Computed values

According to r2SCAN's bands fitted to HSE06's (with spin-orbit coupling), cesium tin arsenide (CsSnAs) [P63mc, no. 186] (temperature: 600, bands: hse06, carriers: holes, doping: 19) has a band gap used in the calculation (HSE06 with spin-orbit coupling) of 0.55 eV. At the r2SCAN's bands fitted to HSE06's (with spin-orbit coupling) level, CuScOSe [P4/nmm, no. 129] (temperature: 600, bands: hse06, carriers: holes, doping: 21) shows a band gap used in the calculation (HSE06 with spin-orbit coupling) of 2.20 eV. According to r2SCAN's bands fitted to HSE06's (with spin-orbit coupling), half-Heusler HfIrSb [F-43m, no. 216] (temperature: 900, bands: hse06, carriers: holes, doping: 19) has a band gap used in the calculation (HSE06 with spin-orbit coupling) of 1.52 eV. At the r2SCAN's bands fitted to HSE06's (with spin-orbit coupling) level, orthorhombic Sb2Se3 [Pnma] (temperature: 600, bands: hse06, carriers: electrons, doping: 19) shows a band gap used in the calculation (HSE06 with spin-orbit coupling) of 1.31 eV. At the r2SCAN's bands fitted to HSE06's (with spin-orbit coupling) level, gold sulfide (AuS) [P21/c, no. 14] (temperature: 600, bands: hse06, carriers: holes, doping: 19) shows a band gap used in the calculation (HSE06 with spin-orbit coupling) of 1.33 eV. At the r2SCAN's bands fitted to HSE06's (with spin-orbit coupling) level, PbGe2Te3 [P3m1, no. 156] (temperature: 900, bands: hse06, carriers: electrons, doping: 19) shows a band gap used in the calculation (HSE06 with spin-orbit coupling) of 0.58 eV. At the r2SCAN's bands fitted to HSE06's (with spin-orbit coupling) level, B2O3 [Pbca] (temperature: 300, bands: hse06, carriers: electrons, doping: 19) shows a band gap used in the calculation (HSE06 with spin-orbit coupling) of 10.45 eV. According to r2SCAN's bands fitted to HSE06's (with spin-orbit coupling), pyrite-type PtN2 (temperature: 600, bands: hse06, carriers: electrons, doping: 21) has a band gap used in the calculation (HSE06 with spin-orbit coupling) of 2.64 eV. At the r2SCAN's bands fitted to HSE06's (with spin-orbit coupling) level, thallium indium sulfide (TlIn3S3) [Pnnm, no. 58] (temperature: 600, bands: hse06, carriers: holes, doping: 19) shows a band gap used in the calculation (HSE06 with spin-orbit coupling) of 1.39 eV. According to r2SCAN's bands fitted to HSE06's (with spin-orbit coupling), Ca7Si2Bi2 [R-3m, no. 166] (temperature: 900, bands: hse06, carriers: holes, doping: 19) has a band gap used in the calculation (HSE06 with spin-orbit coupling) of 0.76 eV. According to r2SCAN's bands fitted to HSE06's (with spin-orbit coupling), Ag2CuTaTe4 [P-42m] (temperature: 600, bands: hse06, carriers: electrons, doping: 19) has a band gap used in the calculation (HSE06 with spin-orbit coupling) of 1.71 eV. According to r2SCAN's bands fitted to HSE06's (with spin-orbit coupling), Hf4Zr6Co9AuSn2Bi8 [P-4, no. 81] (temperature: 900, bands: hse06, carriers: electrons, doping: 19) has a band gap used in the calculation (HSE06 with spin-orbit coupling) of 1.13 eV. At the r2SCAN's bands fitted to HSE06's (with spin-orbit coupling) level, AgCu3O2 [Ibam] (temperature: 900, bands: hse06, carriers: electrons, doping: 19) shows a band gap used in the calculation (HSE06 with spin-orbit coupling) of 1.61 eV. At the r2SCAN's bands fitted to HSE06's (with spin-orbit coupling) level, ordered K0.5Na0.5GaBiSb3 [Pmn21, no. 31] (temperature: 600, bands: hse06, carriers: electrons, doping: 19) shows a band gap used in the calculation (HSE06 with spin-orbit coupling) of 0.42 eV. According to r2SCAN's bands fitted to HSE06's (with spin-orbit coupling), Ga2Se5 [Pnn2] (temperature: 900, bands: hse06, carriers: holes, doping: 19) has a band gap used in the calculation (HSE06 with spin-orbit coupling) of 1.99 eV. According to r2SCAN's bands fitted to HSE06's (with spin-orbit coupling), silver copper scandium selenide (AgCu2Sc3Se6) [P31m, no. 157] (temperature: 900, bands: hse06, carriers: holes, doping: 19) has a band gap used in the calculation (HSE06 with spin-orbit coupling) of 1.64 eV. According to r2SCAN's bands fitted to HSE06's (with spin-orbit coupling), Sn6Ge7Te10S3 [R3] (temperature: 300, bands: hse06, carriers: holes, doping: 19) has a band gap used in the calculation (HSE06 with spin-orbit coupling) of 0.68 eV. At the r2SCAN's bands fitted to HSE06's (with spin-orbit coupling) level, NaAlSbAs3 [Pnma] (temperature: 600, bands: hse06, carriers: electrons, doping: 19) shows a band gap used in the calculation (HSE06 with spin-orbit coupling) of 0.57 eV. At the r2SCAN's bands fitted to HSE06's (with spin-orbit coupling) level, Mg4HgCd2ZnSb16 [P1] shows a band gap used in the calculation (HSE06 with spin-orbit coupling) of 0.74 eV. At the r2SCAN's bands fitted to HSE06's (with spin-orbit coupling) level, Cu2AuTaTe4 [P-42m] (temperature: 600, bands: hse06, carriers: electrons, doping: 19) shows a band gap used in the calculation (HSE06 with spin-orbit coupling) of 1.38 eV. At the r2SCAN's bands fitted to HSE06's (with spin-orbit coupling) level, delafossite CuInO2 [R-3m] shows a band gap used in the calculation (HSE06 with spin-orbit coupling) of 1.68 eV. At the r2SCAN's bands fitted to HSE06's (with spin-orbit coupling) level, barium cadmium zinc antimonide (BaCdZnSb2) [Pnma, no. 62] (temperature: 600, bands: hse06, carriers: electrons, doping: 19) shows a band gap used in the calculation (HSE06 with spin-orbit coupling) of 0.33 eV. At the r2SCAN's bands fitted to HSE06's (with spin-orbit coupling) level, Tl2SrPbSi2Te6 [P-31c] (temperature: 600, bands: hse06, carriers: electrons, doping: 19) shows a band gap used in the calculation (HSE06 with spin-orbit coupling) of 1.14 eV. According to r2SCAN's bands fitted to HSE06's (with spin-orbit coupling), Rb2TlGaSn4 intermetallic [Cc, no. 9] (temperature: 600, bands: hse06, carriers: holes, doping: 19) has a band gap used in the calculation (HSE06 with spin-orbit coupling) of 0.36 eV. According to r2SCAN's bands fitted to HSE06's (with spin-orbit coupling), Ag2PdO3 [R3c] (temperature: 900, bands: hse06, carriers: electrons, doping: 19) has a band gap used in the calculation (HSE06 with spin-orbit coupling) of 1.49 eV. According to r2SCAN's bands fitted to HSE06's (with spin-orbit coupling), Ag2ZnGeSe4 [I-4, no. 82] (temperature: 600, bands: hse06, carriers: electrons, doping: 19) has a band gap used in the calculation (HSE06 with spin-orbit coupling) of 1.22 eV. According to r2SCAN's bands fitted to HSE06's (with spin-orbit coupling), magnesium cadmium oxide (Mg2CdO3) [P-3m1, no. 164] has a band gap used in the calculation (HSE06 with spin-orbit coupling) of 3.65 eV. According to r2SCAN's bands fitted to HSE06's (with spin-orbit coupling), silver mercury aluminum telluride (AgHg2AlTe4) [I-42m, no. 121] (temperature: 600, bands: hse06, carriers: holes, doping: 19) has a band gap used in the calculation (HSE06 with spin-orbit coupling) of 0.73 eV. According to r2SCAN's bands fitted to HSE06's (with spin-orbit coupling), ordered SnTe0.5Se0.5 [Pmc21, no. 26] (temperature: 600, bands: hse06, carriers: electrons, doping: 19) has a band gap used in the calculation (HSE06 with spin-orbit coupling) of 0.70 eV. According to r2SCAN's bands fitted to HSE06's (with spin-orbit coupling), Ru2ZnGa4Ge [P42/m] (temperature: 600, bands: hse06, carriers: holes, doping: 19) has a band gap used in the calculation (HSE06 with spin-orbit coupling) of 0.67 eV. According to r2SCAN's bands fitted to HSE06's (with spin-orbit coupling), tin arsenide (SnAs2) [Pbam, no. 55] (temperature: 900, bands: hse06, carriers: electrons, doping: 19) has a band gap used in the calculation (HSE06 with spin-orbit coupling) of 0.76 eV. At the r2SCAN's bands fitted to HSE06's (with spin-orbit coupling) level, InS [Pnnm] (temperature: 300, bands: hse06, carriers: electrons, doping: 19) shows a band gap used in the calculation (HSE06 with spin-orbit coupling) of 2.20 eV.